At the GGA-PBEsol level, CuAsSe4 (space group C2/m) shows an electronic DOS in a window of about ±0.2 eV centered on the Fermi energy of 0.505 states/eV per atom. According to GGA-PBEsol, MgCo2 (space group Fd-3m) (spin arrangement: tetrahedral) (remark: doubtful) has an electronic DOS in a window of about ±0.2 eV centered on the Fermi energy of 1.619 states/eV per atom and a relative energy vs. the run started with all spins parallel of 74.26 meV per Co atom. According to PBEsol+DMFT, CoPt3 (space group Pm-3m) has a theoretical band gap of 0.00 eV. At the WC level, MgLa2SnO6 (space group R-3) shows a theoretical band gap of 4.16 eV. At the GGA-PBEsol level, Ca4Al2Ge2AsP (space group Pm) shows a reflectivity R(λ = 589 nm) of 43.08 %, an index of refraction at 589 nm of 4.254, an index of refraction at 193 nm of 0.997 and an imaginary refractive index (193 nm) of 1.929. According to HSE, Zn2Si2PSb2As (space group P1) (ordered P1 structure with 50% unlike-atom pairs) has a D_calc of 4.691 g cm⁻³, a mean nearest-neighbour (NN) spacing of 2.402 Å, a unit-cell edge length a of 6.947 Å, a lattice parameter b of 6.998 Å and a lattice parameter c of 8.210 Å. At the GGA-PBEsol level, CuAg3V4O12 (space group Immm) (+1.5% (001) biaxial strain) shows a longest Cu bond length in the first coordination shell of 2.015 Å and an ε⊥ (normal to the (001) plane) of -1.285 %. According to GGA-PBEsol, Hf4VRuN4 (space group Cm) has an E_f of -1.39 eV atom⁻¹.